crystal, space group, system, theory, m_e* [mₑ]
Mg2TlAlCl8, Cmmm, at 1.5 GPa, PBE+D3, 0.57